Calculated properties

[AM05] manganese platinum bismuth antimonide Mn4Pt4BiSb3 (space group P-43m): magnetization M = 1.34 μB/atom
[r2SCAN meta-GGA] Sc3TiCu4 intermetallic (space group P4/mmm): magnetization M = 0.13 μB/atom
[DFT-LDA] MnCo2Al (space group Fm-3m), +0.8% biaxial strain in the (001) plane: magnetization M = 1.01 μB/atom; vs observed: unstrained MnCo2Al (L2_1 Heusler, Fm-3m): saturation moment per atom 1.01 μB
[GGA-PBEsol] cobalt manganese nickel boride Co4Mn3NiB4 (space group Amm2): magnetization M = 0.69 μB/atom
[r2SCAN meta-GGA] FePt2Ni intermetallic (space group P4/mmm): magnetization M = 1.29 μB/atom
[r2SCAN meta-GGA] Sn2MoSiO6 (space group R3): magnetization M = 0.20 μB/atom
[mTASK] CoPt4 intermetallic (space group I4/mmm): magnetization M = 0.72 μB/atom
[HISS] Sc2CoIn (space group P4/mmm), -1.5% biaxial strain in the (100) plane: magnetization M = 0.30 μB/atom
[r2SCAN meta-GGA] calcium nickel oxide CaNi4O8 (space group R-3m), -1% uniaxial strain along [0001]: magnetization M = 0.15 μB/atom
[GGA-PBEsol] Mn2FeZn intermetallic (space group P4/mmm): magnetization M = 1.48 μB/atom
[PBEsol+SOC] LaMnPb intermetallic (space group P4/nmm) (remark: not the ground state): magnetization M = 1.24 μB/atom
[r2SCAN+SOC] Sc6Cr2InS3 (space group C2/m) (remark: not the ground state): magnetization M = 0.67 μB/atom